Computed values

Task: estimate the optPBE-vdW result for Sn2PbS3 in P-3m1 (-2.25% uniaxial strain along [1-100]).
Answer: total energy per atom referenced to zero strain 2.598 meV atom⁻¹ and uniaxial stress σ (positive in tension) -1.352 GPa

Task: estimate the r2SCAN meta-GGA result for Zn5Pd2Ba in Immm (on the lattice of BaPd2Al5).
Answer: mean distance to the closest neighbouring atom 2.636 Å and mean first-shell distance at the Zn site 2.831 Å

Q: What does r2SCAN meta-GGA give for TlAu6La2 in P-3m1?
A: The elastic stiffness c33 is 137.7 GPa, the elastic stiffness c44 is 31.48 GPa, the VRH Poisson's ratio is 0.402, the polycrystalline longitudinal elastic wave velocity v_l is 2.917 km/s, the transverse wave speed c_T in a polycrystalline solid is 1.180 km/s and the θ_D from the mean sound velocity is 139.8 K.

Q: What does DFT-LDA give for In3Sc2N5 in C2/m?
A: The hole effective mass (harmonic mean over directions) is 0.446 m0.

Q: What does OFR2 give for Si5Se6 in C2/m?
A: The computed bandgap energy is 0.00 eV.

Task: estimate the WC result for CuLaCaSSe2 in Cmcm.
Answer: computed smallest valence-to-conduction band gap at the same k-point 1.359 eV

Q: What does v2-sregTM give for iron thioindate (FeIn2S4) in I-4?
A: The magnetization M is 0.57 Bohr magnetons per atom.

Task: estimate the DFT (PBEsol) result for Li8AuCu in I41/a (+1% biaxial strain in the (001) plane).
Answer: computed bandgap energy 0.00 eV

Q: What does revTPSS give for Al4GaAsSb4 in Imm2 (at 4 GPa)?
A: The hole effective mass (harmonic mean over directions) is 0.195 m0.

Q: What does DD-r²SCANH give for GaSF in P3m1 (at 2 GPa)?
A: The computed bandgap energy is 5.75 eV.

Task: estimate the HSE06 hybrid DFT result for RuBaO4 in I41/amd.
Answer: density 4.428 g/cm^3, mean distance to the closest neighbouring atom 1.918 Å, a 8.009 Å, unit-cell parameter c 7.071 Å and average distance from the Ba site to its 8 nearest neighbors 2.759 Å

Task: estimate the PET-OMat-S (machine-learned potential) result for GaNi3Co4 in I4/mmm (-0.5% biaxial strain in the (001) plane).
Answer: total energy per atom referenced to zero strain 0.463 meV atom⁻¹ and mean in-plane normal stress in the tension-positive convention -1.357 GPa